amorphous InGaZnO4 bearing OH, reconstructed and then loaded with 3.4 HF per square nanometre, recoil ejection of Zn from the surface, surface-normal outward recoil, Zn with 3 Zn-O / 1 Zn-F bonds to the surface, 1.29 Å below the topmost atom, lateral cell 1.16 nm², 0 K
functional: r2SCAN molecular dynamics
remark: not checked against measurements; may be off, as the trajectory didn't conserve energy well; a learned potential made the glass; from the kinematics of one elastic head-on hit from behind, so not a sputtering threshold
minimum He ion energy needed to transfer the threshold recoil energy: 45.8 eV
minimum Ne ion energy needed to transfer the threshold recoil energy: 13.8 eV
minimum Ar ion energy needed to transfer the threshold recoil energy: 10.6 eV
minimum Kr ion energy needed to transfer the threshold recoil energy: 10.1 eV
minimum Xe ion energy needed to transfer the threshold recoil energy: 11.2 eV
electron beam energy at the knock-on threshold: 240 keV

initially bare cubic TaN(100), then modified (added F: 2.6 per nm²), recoil ejection of F from the surface, outermost F atom with 1 F-Ta bond to the surface, recoil along the outward surface normal, 0.77 nm² cell, 0 K
functional: r2SCAN molecular dynamics
remark: not checked against measurements; the fragment may still share charge with the slab where its flight was stopped; from the kinematics of one elastic head-on hit from behind, so not a sputtering threshold
minimum He ion energy needed to transfer the threshold recoil energy: 10.6 eV
minimum Ne ion energy needed to transfer the threshold recoil energy: 6.11 eV
minimum Ar ion energy needed to transfer the threshold recoil energy: 6.98 eV
minimum Kr ion energy needed to transfer the threshold recoil energy: 10.1 eV
minimum Xe ion energy needed to transfer the threshold recoil energy: 13.8 eV
electron beam energy at the knock-on threshold: 50.3 keV

pristine Mo(110) after an uptake of 14.3 N atoms nm⁻², recoil ejection of N from the surface, 0.84 nm² slab at 0 K, outermost N launched along the outward normal, 2 bonds to substrate Mo
functional: r2SCAN molecular dynamics
remark: this method missed its lab check on differences between elements' cohesive energies; a weaker kick sends it skimming sideways, and might free it in the end; from the kinematics of one elastic head-on hit from behind, so not a sputtering threshold
minimum He ion energy needed to transfer the threshold recoil energy: 11.5 eV
minimum Ne ion energy needed to transfer the threshold recoil energy: 8.20 eV
minimum Ar ion energy needed to transfer the threshold recoil energy: 10.3 eV
minimum Kr ion energy needed to transfer the threshold recoil energy: 16.2 eV
minimum Xe ion energy needed to transfer the threshold recoil energy: 22.8 eV
electron beam energy at the knock-on threshold: 48.4 keV